r2SCAN for the defects, against the other code's G0W0 band edges gives CdMgO4Pt in Imma, no. 74 a p-type limit of EF − EV(G0W0) of 0.89 eV and an E_CBM(G0W0) − EF at the n-type doping limit of 0.63 eV.